Computed values

| compound | space group | case | theory | result |
|---|---|---|---|---|
| MoO2 (molybdenum dioxide) | P42/mnm, #136 | lattice fixed to that of PbO2 | LAK | net moment 0.7 μB/atom |
| CaZr4O8 | R-3m | - | SevenNet-0 (machine-learned potential) | shear modulus (Hill average) 28.30 GPa; Young's modulus (Hill average) 73.73 GPa; elastic constant C11 153.7 GPa; elastic constant C12 60.92 GPa; elastic constant C13 32.09 GPa; elastic constant C33 65.60 GPa |